Simulation summary

Crystal & Space group & Method & Result \\
\hline
C6H12O4 & P2/c, monoclinic & r2SCAN+rVV10 & conduction-band effective mass at 2° from the a axis 12 mₑ; effective mass of electrons along the crystallographic b axis 12 mₑ \\
CuAs2 & P21/c, monoclinic & DFT-r2SCAN & electron effective mass along a direction 20° from [101] 0.19 mₑ; effective mass of electrons in the plane perpendicular to that direction 0.26 mₑ \\
C5H12ClN & P21/c, monoclinic & r2SCAN+rVV10 & effective mass of electrons along the crystallographic b axis 4.9 mₑ; m_e* (9° from c*) 5.0 mₑ; conduction-band effective mass at 9° from the a axis 32 mₑ \\
Ba2SiP4-oP56 & - & r2SCAN+rVV10 & m_e* along c 0.84 mₑ; electron m* (∥ a) 1.1 mₑ; effective mass of electrons along the crystallographic b axis 1.9 mₑ \\
Fr3MoF8 & I-42m, tetragonal & r2SCAN+U & in-plane (ab) electron effective mass 4.2 mₑ; m_e* along c 3.4 mₑ \\
Tl2CeAg2S4 & C2/m, monoclinic & r2SCAN+rVV10 & effective mass of electrons along the crystallographic b axis 16 mₑ \\
SiSe2 & P21/c, monoclinic & r2SCAN+rVV10 & electron mass 37° off the c-axis 1.1 mₑ; m_e* (37° from a*) 1.6 mₑ; effective mass of electrons along the crystallographic b axis 1.7 mₑ \\
RbNaPbCl6 & P312, trigonal & r2SCAN+rVV10 & in-plane (ab) electron effective mass 1.8 mₑ; m_e* along c 1.4 mₑ \\
Li2AgBiF6 & R3, rhombohedral & DFT-r2SCAN & in-plane (ab) electron effective mass 1.1 mₑ; m_e* along c 0.59 mₑ \\
Sr2MgCl6 & P21/c, monoclinic & r2SCAN+rVV10 & effective mass of electrons along the crystallographic b axis 0.38 mₑ; conduction-band effective mass at 16° from the a axis 0.40 mₑ; m_e* (16° from c*) 0.41 mₑ \\
C18H24N2O4 & P-1, triclinic & r2SCAN+rVV10 & electron effective mass at 3° from the b axis 2.1 mₑ; m_e* (9° from a*) 3.9 mₑ; m_e* (5° from c*) 25 mₑ \\
Rb2LiRhH6 & P-3m1, trigonal & DFT-r2SCAN & in-plane (ab) electron effective mass 1.4 mₑ; m_e* along c 0.90 mₑ \\